Compound  System  Method  Remark  Result
fluorinated monoclinic ZrO2(-111), with 18.0 F per nm²  ligand transfer F* + SiCl(CH3)3 → Cl* + SiF(CH3)3, which hands Cl to a top Zr atom (originally bonded to 5 F and 3 O), 1.33 nm² cell  r²SCAN+rVV10  other bonds change too; the product has a lower form; the starting site has a lower form; the surface is metastable, as it has a lower form  ΔZPE of reaction (separated reactants → separated products) 0.00 eV
Si(100)-(2×1) passivated with one H per dimer atom (two per dimer)  etch step (*Si)2(*SiH)SiCl + Cl(g) → (*Si)(*SiH)SiCl2 + *Si• (Cl• breaking the Si-Si back bond), 1.18 nm² cell  r²SCAN+rVV10  without the halogen atom's spin-orbit coupling  zero-point vibrational energy correction to the reaction energy, separated reactants to product 0.02 eV
clean AlN(10-10)  reaction Si2Cl6 → SiCl3* + SiCl3* (dissociative adsorption; SiCl3 = trichlorosilyl), 0.93 nm² cell  r²SCAN+rVV10  -  zero-point vibrational energy (ZPVE) correction to the reaction energy of the product relative to the separated reactants 0.02 eV
ZnSnO3 glass  reaction Zn-O + HCl → Zn-Cl + H-O of one molecule with one Zn-O bond, at one 2.1 Å bond picked as typical, with the attacked Zn bonded to 6 O, and the leaving O to 3 Zn and 1 Sn at angles of 89°, 107° and 148° to the bond  r²SCAN+rVV10  a learned potential made the glass; other bonds change too; the molecule falls apart with no barrier; the energy may include a settling of the glass  ZPE-corrected minus uncorrected reaction energy (both measured from the free gas and the empty glass) 0.18 eV